Computed values

crystal, space group, system, functional, remark, result
Zn2CaP2, P-3m1, "(10-11) surface plane, slab: large", the study of adsorption in HSE06+D4 (starting from r2SCAN+rVV10's structures), at this coverage, adsorption energy of H by HSE06+D4 1.31 eV
powellite (calcium molybdate), -, (001) surface plane, the study of adsorption in HSE06+D4 (starting from r2SCAN's structures), -, adsorption energy of H by HSE06+D4 0.39 eV
CsCl-type GaNi, -, (110) surface plane, the study of adsorption in HSE06+D4 (starting from r2SCAN's structures), -, adsorption energy of H by HSE06+D4 -0.27 eV; adsorption energy of N by HSE06+D4 1.16 eV; adsorption energy of H less that of N by HSE06+D4 -1.43 eV
OsRuHf2, Fm-3m, (110) surface plane, the study of adsorption in HSE06+D4 (starting from r2SCAN's structures), -, adsorption energy of H by HSE06+D4 -1.43 eV